* pair of neutral Si and Cu atoms in vacuum, CM-frame energies, classical scattering off the repulsive wall of the lowest electronic state found: scalar-relativistic Hartree-Fock (remark: not checked against measurements) momentum-transfer cross section (at 100 eV) 2.85 Å², momentum-transfer cross section (at 300 eV) 1.75 Å², momentum-transfer cross section (at 1000 eV) 0.878 Å², momentum-transfer cross section (at 3000 eV) 0.409 Å²
* pair of neutral In and Cs atoms in vacuum, CM-frame energies, classical scattering off the repulsive wall of the lowest electronic state found: scalar-relativistic ωB97M-V (remark: not checked against measurements) momentum-transfer cross section (at 100 eV) 5.94 Å², momentum-transfer cross section (at 300 eV) 3.73 Å², momentum-transfer cross section (at 1000 eV) 2.11 Å², momentum-transfer cross section (at 3000 eV) 1.13 Å²
* pair of neutral Cs and Ir atoms in vacuum, CM-frame energies, classical scattering off the repulsive wall of the lowest electronic state found: scalar-relativistic CCSD(T) (remark: not checked against measurements; less sure, as one determinant describes the pair poorly) momentum-transfer cross section (at 1000 eV) 2.26 Å², momentum-transfer cross section (at 3000 eV) 1.27 Å²
* pair of neutral H and N atoms in vacuum, CM-frame energies, classical scattering off the repulsive wall of the lowest electronic state found: scalar-relativistic LDA (remark: not checked against measurements) momentum-transfer cross section (at 100 eV) 0.378 Å², momentum-transfer cross section (at 300 eV) 0.142 Å², momentum-transfer cross section (at 1000 eV) 0.0333 Å²